AlAsPSc (space group Cc, monoclinic); rev-vdW-DF2; electron band mass 1.71 m_0
AlBa₂O₆Ta (space group Fm3̄m, cubic); LDA; electron band mass 0.82 m_0
AgInNi₂Sb (space group P3m1, trigonal); r²SCAN; DOS near E_F (about ±0.2 eV) 0.343 states/eV per atom; orientationally averaged unscreened plasma frequency 4.842 eV; in-plane Drude plasma frequency 5.440 eV; Drude ħω_p (c-axis component) 3.337 eV; mean ρ_0 × λ over crystal directions 14.53 10⁻¹⁶ Ω m²; resistivity–mean free path product in the basal plane 12.01 10⁻¹⁶ Ω m²
HfTe₂ (space group R3̄m, rhombohedral); optB88-vdW (remark: without LO-TO splitting); top zone-centre optical mode 182 cm-1
C₆In₃LuN₁₂ (space group R3, rhombohedral); r²SCAN; electron band mass 0.93 m_0
Be₂P₄SiSn (space group I4̄, tetragonal); SG4; reciprocal of the direction-averaged inverse hole effective mass 0.256 m_0
RuNi2Al3 (space group P-3m1); SevenNet-l3i5 (machine-learned potential); lowest zone-centre optic mode frequency (negative when imaginary) 130.5 cm-1
F₂Sr₂Te₂Zn (space group P4̄m2, tetragonal); PBEsol; Voigt–Reuss–Hill shear modulus 26.32 GPa; E_VRH 67.16 GPa; second-order elastic constant C11 101.1 GPa; second-order elastic constant C12 22.76 GPa; second-order elastic constant C13 36.41 GPa
Cl₆Rb₂Zr (space group R3̄, rhombohedral), +2.4% (112̄0) biaxial strain; PET-MAD-S 1.6+D3(BJ) (machine-learned potential) (remark: without LO-TO splitting); top zone-centre optical mode 328 cm-1
AuGe₄Ni₄PdRh₂ (space group I4mm, tetragonal), -0.8% (001) biaxial strain; r2SCAN+SOC; volume 13.3 A^3/atom
RuTi₂Zr (space group P4/mmm, tetragonal); WC+SOC; DOS near E_F (about ±0.2 eV) 1.034 states/eV per atom; mean Fermi speed 3.070 10⁵ m/s
GeTa (space group Cmcm, orthorhombic), same cell size and shape as HfGe; r²SCAN (remark: doubtful); mean Fermi speed 5.260 10⁵ m/s
CaGa₂Rh₃ (space group P6/mmm, hexagonal), same cell size and shape as LaRh₃Ga₂; r²SCAN; mean nearest-neighbour distance 2.630 angstrom; mean bond length between the Ca site and its 20 nearest neighbours 3.399 angstrom
CdHgSeTe₃Zn₂ (space group Cm, monoclinic); PBE0; B_0 47 GPa
HfZr2SnC4 (space group P3m1); LAK; calculated E_g^dir 1.502 eV
AgAuTi₄ (space group Cmmm, orthorhombic); WC; DOS near E_F (about ±0.2 eV) 0.634 states/eV per atom
Li₂S₃Si (space group Cc, monoclinic); r²SCAN; lowest zone-centre optic mode frequency (negative when imaginary) 99.37 cm-1; mean clamped-ion dielectric constant 4.048; orientationally averaged refractive index in the long-wavelength limit 2.012
NiPdSn₄ (space group P4/mmm, tetragonal), pressure: 6 GPa; r2SCAN+rVV10; DOS near E_F (about ±0.2 eV) 0.351 states/eV per atom
CdSe₃TeZn₃ (space group Pmm2, orthorhombic), +1.2% strain applied along the [010] axis; HISS+SOC; volume 25.6 A^3/atom
AuGaO₈Se₂ (space group C2/m, monoclinic); HSE12s; volume 15.7 A^3/atom
As₄Ba₃Cd₂Hg₂ (space group P3̄m1, trigonal); MVS; calculated band gap E_g 0.00 eV
La₂RhSe (space group R3̄m, rhombohedral); r2SCAN+SOC; calculated band gap E_g 0.00 eV
HfNi₂Zr₃ (space group P4mm, tetragonal); PET-OMat-S (machine-learned potential); volume 18.4 A^3/atom
SrBrCl (space group P4/mmm), 2 + 2 superlattice; HSE06+BSE; n_BSE(589 nm) 1.900